Computed values

LaAuIn (space group P-62m), neutral La vacancy, La-rich
functional: r2SCAN
energy of formation with atoms fixed at their unrelaxed positions: 3.27 eV

Ba<sub>2</sub>Mo<sub>3</sub>As<sub>3</sub> (space group P-6m2, No. 187), neutral Mo monovacancy, 3k site at (0.58, 0.42, 0.5), Mo-rich conditions
functional: r2SCAN
energy of formation with atoms fixed at their unrelaxed positions: 3.10 eV
change in total magnetic moment: 0.0 Bohr magnetons

In<sub>4</sub>As<sub>3</sub>P (space group P-43m, No. 215), neutral As monovacancy, As-rich
functional: r2SCAN+rVV10
energy of formation with atoms fixed at their unrelaxed positions: 2.84 eV

YRh<sub>2</sub>B<sub>2</sub>C (space group I4/mmm, No. 139), neutral Y monovacancy, Y-rich
functional: r2SCAN
energy of formation with atoms fixed at their unrelaxed positions: 6.12 eV
change in total magnetic moment: 0.0 Bohr magnetons

α-strontium aluminate, neutral O monovacancy, under O-rich growth conditions, 2a site at x = 0.34, y = 0.5, z = 0.33
functional: r2SCAN
energy of formation with atoms fixed at their unrelaxed positions: 6.77 eV
change in total magnetic moment: 0.0 Bohr magnetons

Cu<sub>2</sub>(PO<sub>4</sub>)F (space group C2/c, No. 15), neutral O monovacancy, Wyckoff position 8f (0.18, 0.09, 0.4), in the O-rich limit
functional: r2SCAN
energy of formation with atoms fixed at their unrelaxed positions: 4.49 eV
change in total magnetic moment: 0.0 Bohr magnetons

YNiIn2 (space group Cmcm), neutral In vacancy, In-rich
functional: r2SCAN
energy of formation with atoms fixed at their unrelaxed positions: 2.44 eV
change in total magnetic moment: 0.0 Bohr magnetons

BaAgF<sub>6</sub> (space group P-1, No. 2), neutral F monovacancy, F-rich chemical potentials, position 2i, (x, y, z) = (0.23, 0.33, 0.94)
functional: r2SCAN
energy of formation with atoms fixed at their unrelaxed positions: 1.97 eV
change in total magnetic moment: 1 Bohr magnetons

LaIrIn<sub>5</sub> (space group P4/mmm, No. 123), neutral La monovacancy, La-rich
functional: r2SCAN
energy of formation with atoms fixed at their unrelaxed positions: 3.43 eV
change in total magnetic moment: 0.0 Bohr magnetons

Cu3Mg2SbO6 (space group R-3c), neutral Mg vacancy, Mg-rich
functional: r2SCAN
energy of formation with atoms fixed at their unrelaxed positions: 7.56 eV
change in total magnetic moment: 2 Bohr magnetons

SrNb<sub>2</sub>O<sub>4</sub> (space group Pbcm, No. 57), neutral Nb monovacancy, niobium-rich environment, lattice site 4d at (x, y, z) = (0.16, 0.75, 0.25)
functional: r2SCAN
energy of formation with atoms fixed at their unrelaxed positions: 5.77 eV
change in total magnetic moment: 1 Bohr magnetons

clinoenstatite (magnesium metasilicate) (space group P2<sub>1</sub>/c, No. 14), neutral O monovacancy, 4e (0.39, 0.22, 0.51), O-rich environment
functional: r2SCAN
energy of formation with atoms fixed at their unrelaxed positions: 6.82 eV
change in total magnetic moment: 0.0 Bohr magnetons